Calculated properties

When the reaction O-ZnMe* + NH3 → O-Zn(NH2)* + CH4 (co-reactant's ligand exchange; following O-H* + ZnMe2 → O-ZnMe* + CH4; the grafted Zn is bonded to one O of the surface) on low-cristobalite SiO$_{2}$(101) carrying 4.9 single (Q³) SiOH groups per 100 Å² (1.63 nm² surface cell) is calculated with transition-state theory on HSE06-D3(BJ)//r2SCAN+rVV10 with a ωB97M-V cluster correction (remark: r2SCAN+rVV10 missed its lab check on barriers), the lg(r/s⁻¹) per vacant site for reaction from the gas phase at 200 °C and 1 Torr is -0.7, the lg(r/s⁻¹) per vacant site for reaction from the gas phase at 300 °C and 1 Torr is -0.3, the lg(r/s⁻¹) per vacant site for reaction from the gas phase at 400 °C and 1 Torr is 0.1, the log10(k$_{f}$/s⁻¹) at 100 °C starting from the adsorbed pre-reaction complex is -2.4, the log10(k$_{f}$/s⁻¹) at 200 °C starting from the adsorbed pre-reaction complex is 0.7 and the log10(k$_{f}$/s⁻¹) at 300 °C starting from the adsorbed pre-reaction complex is 2.6.
We ran transition-state theory on r2SCAN+rVV10 on the etch step (*Si)2SiBr2 + H2O(g) → (*Si)SiBr2(OH) + *SiH (H2O breaking the Si-Si back bond; once the site has reacted with 1 Br2) on Si(100)-(2×1), with one Br on each dimer atom (1.18 nm² cell) (remark: this method missed its lab check on barriers; includes the strain of a crowded layer; one ligand starts as a bridge to another atom; other bonds change too) and found that its log10 of the rate of passage through the TS in s⁻¹ per free site from the gas-phase reactant at 1 Torr and 25 °C is -5.0, its log10 of the rate of passage through the TS in s⁻¹ per free site from the gas-phase reactant at 1 Torr and 250 °C is -2.5, its log10 of the rate of passage through the TS in s⁻¹ per free site from the gas-phase reactant at 1 Torr and 600 °C is -1.0, its log₁₀[k(25 °C)/s⁻¹] for reaction from the adsorbed complex is 0.9 and its log₁₀[k(250 °C)/s⁻¹] for reaction from the adsorbed complex is 4.8.